Computed values

r2SCAN gives Ti at an W site in a-Ta40W35Si25 (averaged over the different sites) (remark: not checked against measurements; a learned potential made the glass; only 1 site gave a value; sites were chosen for an easy hop of the host's atom) an Eb(solute–V_W), neighbouring pair, positive for attraction of -0.14 eV, a jump barrier into an adjacent tungsten vacancy of 2.08 eV and an excess activation energy of vacancy-mediated hopping over W's own (hop barrier difference less vacancy binding) of -0.55 eV.
PBEsol on r²SCAN geometries predicts that Hf at an W site in a-W64B20N16 (averaged over the different sites) (remark: not checked against measurements; a learned potential made the glass; some hops differ from the host atom's; sites were chosen for an easy hop of the host's atom) has an Eb(solute–V_W), neighbouring pair, positive for attraction of 0.97 eV.
RPBE on r²SCAN geometries gives Hf on W's site in amorphous W4N (mean over sites) (remark: not checked against measurements; a learned potential made the glass; only 2 sites gave a value; sites were chosen for an easy hop of the host's atom) an Eb(solute–V_W), neighbouring pair, positive for attraction of 0.46 eV and an excess activation energy of vacancy-mediated hopping over W's own (hop barrier difference less vacancy binding) of -1.33 eV.